Formula  Space group  Method  Result
CrSbSe₃  Pnma  r2SCAN+rVV10  shear modulus 25.3 GPa; E-modulus 63.1 GPa; Poisson coefficient 0.25; ρ 5.80 g/cm3; bulk modulus (K) 39.9 GPa; universal anisotropic index 0.78
Y3PtGa3Sn2  P-62m  DFT (r2SCAN)  average QTAIM charge of Y 1.60 e; average QTAIM charge of Pt -1.65 e; average QTAIM charge of Ga -0.10 e; average QTAIM charge of Sn -1.43 e
Rb2CaTa2O7  I4/mmm  DFT (r2SCAN)  ΔE(VB1–VB2) 0.00 eV
Y₃Cu₅  Cmcm  DFT (r2SCAN)  ε″ (interband, 0.5 eV) 103; ε″ (interband, 0.75 eV) 73; ε″ (interband, 1 eV) 49; ε″ (interband, 1.25 eV) 35; ε″ (interband, 1.5 eV) 24; ε″ (interband, 2 eV) 11
Er₂Ru₃Ge₅  Ibam  DFT (r2SCAN)  reflectivity (450 nm) 44 %; reflectivity (550 nm) 45 %; reflectivity (633 nm) 43 %; reflectivity (650 nm) 44 %
SrCePd₂Sb₂  P-3m1  r2SCAN+rVV10  magnetic moment per atom 0.13 Bohr magnetons per atom
TlFe2SnCl8  P1  r2SCAN+U+rVV10  occupied Sn 5s band centre relative to the VBM -4.73 eV; tin 5p occupation number per atom 1.4; chlorine 3p occupation number per atom 5.5; occupied Cl 3p band centre relative to the VBM -2.72 eV
Sr₂Pd₅Ge₃  Ibam  DFT (r2SCAN)  palladium 4d occupation number per atom 9.4; centre of gravity of the occupied Pd 4d states with respect to the Fermi energy -3.25 eV; germanium 4s occupation number per atom 1.5; centre of gravity of the occupied Ge 4s states with respect to the Fermi energy -8.87 eV; germanium 4p occupation number per atom 3.0; centre of gravity of the occupied Ge 4p states with respect to the Fermi energy -3.21 eV